crystal & symmetry & theory & V/N [Å3/atom] \\
\hline
tetragonal Hf₃Mn₂Pd & P4/mmm & r2SCAN & 16 \\